[HSE06] BeCdGe2P4 (space group I-4, no. 82), Sb atom occupying a Ge lattice site (SbGe), 2b site (0, 0, 0.5): transition level above valence band (+1/0) = 1.24 eV, transition level below conduction band (+1/0) = 0.48 eV, transition level above valence band (0/-1) = 1.50 eV, transition level below conduction band (0/-1) = 0.22 eV
[r2SCAN with HSE06 band edges] stannite Cu2BeSnS4, Li atom occupying a Be lattice site (LiBe), defect formation energy minimized over growth conditions (remark: further charges may be stable): formation energy with Fermi level at valence band top (charge -1) = 0.86 eV
[DD-RSH-CAM] Ga2SnSe4 (space group Cccm, no. 66), missing Se atom (VSe), crystallographic site 8l, atomic coordinates 0.23, 0.92, 0 (remark: further charges may be stable; The perfect crystal gains by a distortion that a defect or a carrier set off in another calculation, so it is probably unstable at 0 K, and these numbers are for the undistorted form): transition level above valence band (+2/0) = 1.05 eV, transition level below conduction band (+2/0) = 1.06 eV
[r2SCAN with HSE06 band edges] rhombohedral Al4C3 (space group R-3m), interstitial C, in the growth that favours it most: formation energy with Fermi level in mid gap = 3.60 eV
[r2SCAN+rVV10 with HSE06 band edges] Y2Te3 (space group R-3m, no. 166), Hf atom occupying an Y lattice site (HfY) (remark: further charges may be stable): unpaired electrons (charge +1) = 0.00, unpaired electrons (charge 0) = 1
[r2SCAN with HSE06 band edges] Fr2ZrW3O12 (space group C2, no. 5), Nb atom occupying a W lattice site (NbW), 2b site (0, 0.48, 0.5): transition level above valence band (+3/+2) = 0.80 eV, transition level below conduction band (+3/+2) = 3.58 eV
[r²SCAN] (10-11) Bi6ZrO12 surface (space group R-3, no. 148), outermost layer O, subsurface BiO: tensile surface stress averaged over directions = -1.8 N/m
[HSE06] zinc-blende Si0.5Ge0.5 (space group F-43m, no. 216), P-Ga pair (PSi–GaSi), ordered alloy (remark: Ga_Si–P_Si(0) can rearrange into a lower defect): net spin moment (charge 0) = 0 μB
[HSE06] Mg2Si0.486Sn0.514 (space group Fm-3m, no. 225), random-alloy phase: computed band gap = 0.5 eV
[r2SCAN+rVV10] C16H12CoN2O6 (space group P21/c, no. 14): computed layer band gap = 1.71 eV
[HSE06] AlN, Mg-C pair (MgAl–CN) (remark: C_N–Mg_Al(+5) can rearrange into a lower defect; C_N–Mg_Al(+5) may not be converged): net spin moment (charge +5) = 1 μB
[DD-RSH-CAM] Zn2MoO4(TeO3) (space group P21), Al on Zn's site, site 2a at 0.02 0 0.26: transition level above valence band (+1/0) = 4.77 eV, transition level below conduction band (+1/0) = 1.39 eV, transition level above valence band (0/-1) = 5.68 eV, transition level below conduction band (0/-1) = 0.49 eV
[r²SCAN] BaHfN2 (space group P4/nmm), (001) surface, ending in Ba over N, from the bulk band edges: electron affinity = 0.4 eV
[r2SCAN+rVV10 with HSE06 band edges] CuC3NH4I (space group P-1), O on N's site (remark: further charges may be stable): unpaired electrons (charge 0) = 1
[r²SCAN] (100) DyNiSb2 surface (space group P4/nmm, no. 129), outermost layer DyNiSb2, subsurface DyNiSb2: tensile surface stress averaged over directions = 1.5 N/m
[HSE06] Mo(S0.743Se0.257)2 (space group R3m, no. 160), random-alloy phase: computed band gap = 1.5 eV
[r2SCAN with HSE06 band edges] Ag2MgSnS4 (space group P-42m, no. 111), Al atom occupying a Sn lattice site (AlSn), defect formation energy minimized over growth conditions: formation energy with Fermi level at valence band top (charge 0) = 1.18 eV, formation energy with Fermi level at valence band top (charge -1) = 1.26 eV
[r²SCAN] wurtzite GaN (space group P63mc), Cd on Ga's site next to Si on Ga's site: lowest energy found relative to the nearest pair (charge 0, 4.5 Å apart) = 0.29 eV
[r2SCAN with HSE06 band edges] BaSr2O3 (space group P-3m1, no. 164), F atom occupying an O lattice site (FO), 2d site at (1/3, 2/3, 0.82), at the chemical potential limit minimizing the defect formation energy (remark: further charges may be stable): formation energy with Fermi level at valence band top (charge +1) = -3.30 eV, formation energy with Fermi level at valence band top (charge 0) = 0.85 eV
[HSE06] beta-Y2Si2O7, missing Si atom (VSi): transition level above valence band (-2/-4) = 3.62 eV, transition level below conduction band (-2/-4) = 2.98 eV
[r2SCAN with HSE06 band edges] LiTa3O8 (space group C2/c, no. 15), missing Li atom (VLi), defect formation energy minimized over growth conditions (remark: further charges may be stable): formation energy with Fermi level at valence band top (charge -1) = 3.33 eV
[r²SCAN] VO(AsO4) (space group Pnma, no. 62), (001) surface plane, outermost layer 2 O (out of VO2), subsurface V (out of VO2), O, As, 4 O, As, O, VO2 and VO2: computed gap at face = 2.03 eV
[HSE06] LiBa2Cu3O6 (space group Fmmm), (001) surface, ending in 2 Ba over 2 O, from the bulk band edges (remark: The ionisation energy lies outside the usual range, so it may be wrong): electron affinity = -0.7 eV
[r2SCAN with HSE06 band edges] SrZnO2 (space group Pnma, no. 62), interstitial O (O_i): transition level above valence band (0/-2) = 2.47 eV, transition level below conduction band (0/-2) = 1.38 eV
[HSE06] Ba2BiTaO6 (space group C2/m, no. 12), antisite Ba on the Bi sublattice (BaBi) (remark: The perfect crystal gains by a distortion that a defect or a carrier set off in another calculation, so it is probably unstable at 0 K, and these numbers are for the undistorted form): transition level above valence band (+1/-1) = 0.45 eV, transition level below conduction band (+1/-1) = 3.09 eV
[r²SCAN] (101) Ti2Cu3 surface (space group I4/mmm, no. 139), outermost layer Cu, subsurface Cu and Cu and, on the other side, outermost layer Ti, subsurface Ti: mean surface energy = 2.19 J/m², mean tensile surface stress averaged over directions = 2.5 N/m
[r2SCAN+rVV10] (0001) NaNdSe2 surface (space group R-3m, no. 166), outermost layer a half layer of Na, subsurface Se, from the bulk band edges (remark: 4f levels left out): electron affinity = 1.6 eV
[HSE06] (010) ordered CdTe0.75S0.25 surface (space group Pmn21, no. 31), outermost layer Cd, subsurface Te, from the bulk band edges: ionization potential = 5.9 eV
[r²SCAN] (001) TiTaN2 surface (space group P4/mmm, no. 123), outermost layer TaN, subsurface TiN: work function = 2.8 eV
[r²SCAN] (100) LaY3S6 surface (space group P21/m, no. 11), outermost layer S, subsurface Y and S: mean surface energy = 0.81 J/m², mean tensile surface stress averaged over directions = 0.0 N/m
[r2SCAN+rVV10] BaRhGa (space group P4/nmm, no. 129): formation energy = -0.6 eV per atom
[r2SCAN+rVV10] (100) Cs2MoS4 surface (space group Pnma, no. 62), outermost layer CsS, subsurface CsS2, from the bulk band edges: ionization potential = 5.3 eV